* Hg3Zn3S4Te2 (Cm): PBEsol volume 25.1 Å³ per atom
* Y2CaTe3(010) (Immm), 12.2 Å thin film: r²SCAN surface energy per unit area 0.39 J m-2
* Ti8Si(100) (I4/mmm), 8.6 Å thin film: PBEsol workfunction 3.63 eV
* MnCaF6(010) (C2/m), 8.6 Å thin film: HSEsol (remark: doubtful: it includes the strain energy of another functional's geometry) surface energy per unit area 0.62 J m-2
* CdPb2S3(001) (Cmcm), 11.7 Å thin film: r²SCAN surface energy per unit area 0.16 J m-2
* Ga2TaTi3C2 (P3m1): vdW-DF3-opt2 average DOS within approximately ±0.4 eV of the Fermi level 0.367 states/eV per atom
* Nb2Hf2CN3 (P2/m): HSE06 average DOS within approximately ±0.4 eV of the Fermi level 0.309 states/eV per atom
* Ru2RhCo3Al6 (P1), Ga substituting for Co (site 1 of 3), 1 in 9: SevenNet-0 (machine-learned potential) substitutional energy 0.46 eV